rMS-RPBEl run on HfTe, slab model of the (11-20) surface, film thickness ~7 Å finished: ionization potential = 3.55 eV
r2SCAN+D3(BJ) run on Al3PAs2 (P6_3mc, no. 186), (10-10) facet, film thickness 6.9 Å finished: ionization potential = 5.65 eV
hybrid DFT (HSE06) run on Sn2GeSi2 (C2/m, no. 12), (100) facet, 10.4 Å film with H-terminated surfaces finished: ionization potential = 4.35 eV
DFT (r2SCAN) run on UNCl (P4/nmm), (100) surface, 7.6 Å film finished: ionization potential = 3.37 eV
DFT (r2SCAN) run on LiRaFeF6 (P312), (11-20) surface, 5.3 Å film finished: ionization potential = 7.09 eV
DFT (r2SCAN) run on In3NAsSb (Cm, no. 8), (010) facet, film thickness 6.1 Å finished: ionization potential = 5.06 eV
HSE06+D3 run on Hf3S2Se2Te2 (C2, no. 5), isolated sheet, 1-layer slab finished: ionization potential = 5.81 eV
hybrid DFT (HSE06) run on BaCaZnAs2 (Cmc2_1, no. 36), (010) facet, film thickness 8.5 Å finished: ionization potential = 2.33 eV
HSEsol run on MgCd2STe2 (P3m1, no. 156), (11-20) facet, film thickness 11.0 Å finished: ionization potential = 6.07 eV
DFT (PBEsol) run on RbK2NbO4 (I-42m, no. 121), (100) facet, film thickness 11.8 Å finished: ionization potential = 4.95 eV
HISS run on CuBiO2 (C2/m, no. 12), (010) facet, film thickness 5.4 Å finished: ionization potential = 5.61 eV
DFT (PBEsol) run on C3NH5Br, isolated sheet finished: ionization potential = 6.79 eV
DFT (PBEsol) run on BaZnOS (barium zinc oxysulfide) (Pca2_1, no. 29), (100) facet, film thickness 12.5 Å finished: ionization potential = 4.31 eV
DFT (LDA) run on Mg2CdZnO4 (I-42m, no. 121), (100) facet, film thickness 9.4 Å finished: ionization potential = 6.32 eV
N12-SX run on TiSn2S6, V substituting for Sn in a sheet, 12.5% V finished: ionization potential = 7.22 eV
DFT (PBEsol) run on InSbSeTe2, neutral Se vacancy in a sheet, 35-atom cell (remark: doubtful) finished: ionization potential = 4.89 eV